DFT results

At the DFT-r2SCAN level, a (131) slab of CaNiGe$_2$ (space group No. 63) (NM calculation) shows a surface energy of 0.97 J m-2. At the r2SCANh level, Mg$_2$BiN (space group No. 166) shows a calculated bandgap energy of 0.00 eV. At the Boltzmann equation in r2SCAN level, PdS (space group P42/mmc) (remark: without scattering by electrons) shows a ratio of maximum to minimum directional lattice thermal conductivity at 300 K from the Boltzmann transport equation with the r2SCAN functional of 1.27, a smallest principal value of the lattice thermal conductivity tensor at 300 K from the Boltzmann transport equation with r²SCAN of 35.67 W/(m K) and a directionally averaged lattice contribution to the thermal conductivity at 300 K (DFT, r2SCAN) of 42.0 W/(m K). According to G0W0 from r2SCAN, alpha-MoSi$_2$ has a G0W0 electron lifetime at 2 eV of 21.7 fs, a G0W0 electron inelastic scattering length at 2 eV of 12.6 nm, a G0W0 electron inelastic scattering length at 5 eV of 3.3 nm, a hot-hole lifetime at 2 eV (G0W0) of 20.8 fs and an inelastic scattering length of holes at 2 eV in the G0W0 approximation of 8.13 nm. At the r2SCAN's bands fitted to HSE06's (with spin-orbit coupling) level, MgCdSeS (space group No. 33) (temperature: 600, bands: hse06, carriers: electrons, doping: 19) shows a SOC-included HSE06 gap of the input bands of 2.82 eV. According to DFT-r2SCAN, a (100) slab of CsGeB$_3$O$_7$ (space group No. 33) has a surface energy of 0.50 J m-2. According to DFT-r2SCAN, Zn$_3$Al$_2$S$_6$ (space group No. 146) has a min. mode Gruneisen parameter at Γ (wavenumbers over 50 cm⁻¹) of -0.20, a Grüneisen parameter γ of the highest Γ-point mode of 0.61, a pressure derivative of the highest zone-centre vibrational frequency of 5.02 cm⁻¹ per GPa, a maximum zone-center phonon frequency without the nonanalytic correction of 441 cm^-1, a pressure coefficient of the highest-frequency Raman mode of 5.02 cm⁻¹ per GPa and a bulk modulus under hydrostatic pressure of 53 GPa. At the HSEsol level, HgZn$_3$Se$_4$ (space group No. 31) shows a calculated bandgap energy of 1.61 eV.